Simulation summary

CeMgGa (space group P-62m), (0001) surface, ending in Ce3Ga over Mg3Ga2 and, on the other side, ending in Mg3Ga2 over Ce3Ga by r2SCAN => mean surface energy γ 1.12 J/m2, mean direction-averaged surface stress (tensile positive) 0.7 N/m